alpha-quartz SiO2 in P3221, C on O's site next to Ga on Si's site, charge -1, spin 1, about C1 symmetry, nucleus: Ga with 3 O at 1.81 to 1.82 Å and 1 C at 1.89 Å, part of the defect, 1.89 Å from the atom with the most spin | hybrid DFT (HSE06) (remark: the isotropic part lacks core polarization) | ⁶⁹Ga A-tensor eigenvalue of least magnitude: -82.6 MHz | middle principal value of A(⁶⁹Ga) by magnitude: -90.3 MHz | ⁶⁹Ga principal hyperfine coupling constant (largest in magnitude): -101 MHz
amorphous 1:1:4 indium-gallium-zinc oxide, Ga atom (bonded to 4 O; 3.26 Å from the defect) at interstitial H (charge -1; as H on metal; nearest metals In at 1.8 Å, Ga at 2.4 Å, Zn at 2.6 Å, Zn at 2.7 Å and Ga at 3.3 Å) | LAK on r2SCAN geometries (remark: such values missed their lab check; a learned potential made the glass; usually not the lowest form at this charge) | ⁷¹Ga quadrupole coupling constant (C_Q): 13.7 MHz
Ir(111) surface with a 1/4 ML (2×2) oxygen overlayer in fcc hollow sites, surface O atom (bonded to H and Ir, and to Si of the adsorbate; donating an H bond to Cl; 1.0 Å above the adsorbate-free surface's top heavy atom) beside reacted SiHCl3 (split into Cl2Si (on Ir and O), H (on O) and Cl (on Ir)), adsorption density 0.98 nm⁻² | RPBE ΔSCF on r2SCAN+rVV10 geometries (remark: its lab check passed, but had no case like this; other products may be lower) | O 1s core-electron binding energy (CEBE) from EF on a scale anchored to one measured line: 531.57 eV
amorphous 10:1:1 indium-gallium-zinc oxide, O atom (bonded to 3 In at 2.00 to 2.18 Å), no defects, quench #1 | LAK on r2SCAN geometries (remark: such values missed their lab check; a learned potential made the glass) | C_Q (e²qQ/h) of ¹⁷O: 3.46 MHz
underdense amorphous InGaZnO4 of density 5.24 g/cm³, metal atom (of those within 4 Å) whose 1s level changes most at interstitial H (charge +1) | LAK on r2SCAN geometries (remark: such values missed their lab check, which had only other elements; a learned potential made the glass; some sites include a lasting rearrangement of the glass) | mean magnitude of the ¹¹⁵In quadrupolar coupling constant C_Q over 6 sites where that atom is In: 225 MHz | unsigned quadrupolar coupling C_Q of the ¹¹⁵In nucleus, lowest value among 6 sites where the species is In: 146 MHz | max. absolute ¹¹⁵In QCC (C_Q, 6 In sites): 253 MHz | 1σ spread in the magnitude of C_Q(¹¹⁵In) across 6 In sites: 40 MHz
reaction MoCp(CO)2(NO)(g) + 3/4 chd(g) → Mo(s) + 3/4 C6H6(g) + CpH(g) + 3/2 CO2(g) + 1/2 HCN(g) + 1/4 N2(g), chd: 1,3-cyclohexadiene | rev-vdW-DF2 (remark: this method missed its lab check, putting depositions too far uphill) | electronic reaction energy ΔEr: -0.92 eV | Gibbs free energy change at 200 °C for gaseous reactants and products each at 1 bar: -2.40 eV | Gibbs free energy change at 300 °C for gaseous reactants and products each at 1 bar: -2.69 eV | Gibbs free energy change at 400 °C for gaseous reactants and products each at 1 bar: -2.98 eV
vacancy-compensated Ba-doped Pca2₁ HfO2, Ba on 3.12% of cation sites and vacancies on 1.56% of O sites, polar-phase (111) in-plane lattice, ε∥ = -2%, this phase in its lowest-energy epitaxial orientation, single quasirandom Hf31BaO63 supercell | DFT-PBEsol (remark: not checked against measurements) | shortest pseudocubic lattice parameter: 4.984 Å | intermediate pseudocubic lattice parameter: 5.032 Å | largest pseudocubic lattice parameter: 5.203 Å
the gas-phase dissociation BCl2(OSiMe3) → BCl(OSiMe3) + Cl | B2GP-PLYP-D3(BJ)//ωB97X-D3(BJ) (remark: not checked against measurements) | energy required to break the bond at T = 0 K: 5.08 eV
a-HfO2 slab with 6.7 surface OH per nm², pentanenitrile adsorbed, 1.19 nm² supercell | transition-state theory on rev-vdW-DF2//r2SCAN+rVV10 (remark: not checked against measurements; one patch of a glass that a learned potential made) | Ea(molecular desorption, 250 °C) in the Arrhenius rate law: 0.86 eV | 150 °C rate constant for desorption as the intact molecule, as log10(k/s⁻¹): 7.6 | 250 °C rate constant for desorption as the intact molecule, as log10(k/s⁻¹): 9.5 | 350 °C rate constant for desorption as the intact molecule, as log10(k/s⁻¹): 10.8 | 450 °C rate constant for desorption as the intact molecule, as log10(k/s⁻¹): 11.8
diamond cubic Si, S on a lattice site next to Ni at an interstitial site (S_Si–Ni_i), spin magnetic moments of 0 and 1 μB in charge states 0 and -1, respectively, metastable in charge state 0 | HISS (remark: it has rearranged away from the named sites; such values missed their lab check) | E_rel (q = 0, from the q = -1 geometry): 0.13 eV | Huang–Rhys factor in charge state 0, starting from the geometry of charge state -1: 5.9 | 1D effective phonon energy ħΩ, charge 0, 0/-1 CCD: 22 meV | E_rel (q = -1, from the q = 0 geometry): 0.13 eV | Huang–Rhys factor in charge state -1, starting from the geometry of charge state 0: 5.9 | 1D effective phonon energy ħΩ, charge -1, 0/-1 CCD: 22 meV
4H-SiC, Gd-for-C substitution (Gd_C), Wyckoff 2a site, 4-fold coordinated by Si, mean neighbour distance 1.89 Å | r2SCAN with HSE06 band edges (remark: the host's gap may be too narrow; this method missed its lab check; 4f levels left out) | (+2/+1) CTL above the VBM: 2.07 eV | (+2/+1) CTL below the CBM: 1.07 eV
the first transition state in the aqueous cleavage of the Si-N bond of Si(NHSiH3)2(NH2)-NH2 (a cluster model of silicon nitride) by water, 3 further explicit waters, in pure water, associative path; at this point: Si-O forms | B3LYP-D4/C-PCM | Si(central)–N(leaving) bond length: 1.849 Å | abs(ν_imag): 114 cm⁻¹ | incipient Si–O bond length: 2.622 Å | ∠(forming bond, bond to LG): 75 °
Ru(0001) (clean surface), tetrakis(dimethylamido)hafnium adsorbed on a full inhibitor layer of butanal (bound by butanal → C4H7O* + ½ H2; 3.8 per nm²), less one molecule per cell,, surface cell area 1.57 nm², p = 10 Pa | transition-state theory on r2SCAN+rVV10 (remark: not checked against measurements; with estimated vibrations) | log10 of the equilibrium fractional coverage by the intact molecule at 250 °C, ignoring reactions: -7.5
Nb adatom on Al/Nb-terminated D022 Al3Nb(112), unreconstructed surface | DFT (r2SCAN) (remark: this method missed its lab check on pure metals' adatoms; its lowest form is Nb on Al's site plus Al adatom; a lower path may exist; uses lower magnetic states in which it wasn't relaxed) | hopping barrier along [11-1]: 1.36 eV | Q∥ (E_f + Em) for diffusion parallel to [11-1], stoichiometric crystal at 300 °C: 3.69 eV | saddle-point energy for migration along [11-1] relative to the path's lowest metastable state: 0.54 eV | migration energy barrier transverse to [11-1]: 1.43 eV | activation energy for diffusion perpendicular to [11-1] (formation + migration), stoichiometric crystal at 300 °C: 3.76 eV | ΔE_mig (⊥ [11-1], relative to lowest metastable state on path): 0.49 eV
polar orthorhombic Hf0.5Zr0.5O2 whose cation sites are 6.25% Y and 3.12% Ge, with 1.56% of the O sites vacant to compensate, fully relaxed, one Zr15Hf14Y2GeO63 SQS, uniform switching through the tetragonal P4_2/nmc structure | r2SCAN+rVV10 (remark: this method missed its lab check; real films switch at far lower fields) | Ec,int from the path's maximum slope, forward direction: 8.3 MV/cm | intrinsic switching field from the maximum slope of the energy path, backward: 6.2 MV/cm
the aqueous conversion of [Fe(C6H4NO2)(H2O)4]²⁺ (octahedral, sextet, ligand bound by 1 carboxyl O and 1 ring N) to [Fe(C6H5NO2)(OH)(H2O)4]²⁺ (octahedral, sextet, ligand bound by 1 carboxyl O, protonated at ring N), balanced by liquid water; ligand, in any protonation state: picolinate | r2SCAN-D4/SMD//B3LYP-D4 with no outer waters (remark: not checked against measurements) | standard Gibbs free energy change at 25 °C: -1.9 kJ/mol
monoclinic Hf0.5Zr0.5O2 (P21/c) alloyed with Lu and Nb at 12.5% and 12.5% of the metal sites, respectively, fully relaxed Hf12Zr12Lu4Nb4O64 supercell, one special quasi-random structure | r2SCAN+rVV10 | average Born effective charge of Lu: 3.86 e | average Born effective charge of Hf: 5.25 e | average Born effective charge of Zr: 5.30 e | average Born effective charge of Nb: 6.24 e | average Born effective charge of O: -2.61 e
the reaction Rh(CH2CHCHCH2)Cp(g) → Rh(s) + 25/4 C(s) + 11/4 CH4(g) | optB88-vdW//rev-vdW-DF2 (remark: this method missed its lab check, putting depositions too far uphill) | electronic reaction energy ΔEr: -4.88 eV | Gibbs free energy change at 200 °C for gaseous reactants and products each at 1 bar: -5.84 eV | Gibbs free energy change at 300 °C for gaseous reactants and products each at 1 bar: -6.02 eV | Gibbs free energy change at 400 °C for gaseous reactants and products each at 1 bar: -6.19 eV
ReH⁻ + H dissociation channel of electron attachment to an isolated ReH2 molecule | ωB97M-V//ωB97X-D3(BJ) (remark: not checked against measurements; a ground state's spin is unsure) | thermochemical threshold Eth(0 K): 1.74 eV
free-standing fluorite-type CeO2 (Fm-3m) nanosheet with (110) faces and 8 cation layers, NH-for-O exchange at a coverage of 2 per 42 Å² on each surface | r2SCAN+rVV10 (remark: not checked against measurements) | surface energy per unit area (mean of both faces, relative to the crystal and free NH3 and H2O at 0 K): 2.42 J/m^2 | energy relative to the bulk cubic (fluorite, Fm-3m) phase and free NH3 and H2O at 0 K: 787.7 meV per cation | E(products) − E(reactants) per O replaced by NH when the bare slab reacts with NH3 and liberates H2O: 1.286 eV
Σ17 (223) twin boundary in B20 CoSi | DFT-PBEsol (remark: not checked against measurements; a lower structure may exist) | σGB (grain boundary energy): 1.554 J/m^2
amorphous 1:3:2 indium-gallium-zinc oxide, O atom (neighbours Ga at 1.85 Å (which has 3 O), Ga at 1.87 Å (4 O), In at 2.13 Å (5 O); 3.13 Å from the defect) at an O vacancy holding one H (charge 0; as H on metal; the missing O was bonded to 2 Ga and 1 Zn; nearest metals Ga at 1.7 Å, Ga at 1.8 Å, Zn at 2.0 Å, Ga at 3.5 Å and Zn at 3.6 Å) | LAK on r2SCAN geometries (remark: not checked against measurements; a learned potential made the glass; this form is never the stable one in HSE06) | ¹⁷O a_iso: -57.3 MHz | ¹⁷O hyperfine principal value (smallest in magnitude): -46.1 MHz | principal ¹⁷O HFCC (middle in magnitude): -46.4 MHz | ¹⁷O HFC tensor principal value of greatest magnitude: -79.3 MHz
D0a Cu3Al, averaged over crystallographic orientations, no grain boundaries, Fuchs-Sondheimer p = 0, b > a | PBEsol + a Boltzmann size-effect model (remark: not checked against measurements; its bulk resistivity comes from a calculation that missed its lab check) | resistivity at 295 K for a film thickness of 5 nm: 11.7 μΩ cm | resistivity at 295 K for a film thickness of 10 nm: 8.39 μΩ cm | resistivity at 295 K for a film thickness of 20 nm: 6.52 μΩ cm | resistivity at 295 K for a film thickness of 50 nm: 5.32 μΩ cm
gas-phase dissociative ionization e⁻ + SiMe3Et → SiMe3⁺ + C2H5 + 2 e⁻ | ωB97M-V//ωB97X-D3(BJ) (remark: not checked against measurements) | thermochemical threshold Eth(0 K): 9.88 eV